First-principles data

Task: estimate the r2SCAN+rVV10 result for the reaction GeH4(g) → GeH3* + H* (dissociative adsorption; GeH3 goes to the C atom and H to the Si atom) at an atom of a step's edge and the lower terrace's nearest (bare C and bare Si) on otherwise H-covered 4H-SiC(0001) with bilayer steps (2.62 nm² cell).
Answer: d(Ge–C) at the TS (bond formed) 3.30 Å, d(H–Si) at the TS (bond formed) 2.24 Å, TS bond length of the Ge–H bond that is cleaved 1.59 Å and lower bound on the imaginary frequency of the transition state 108 1/cm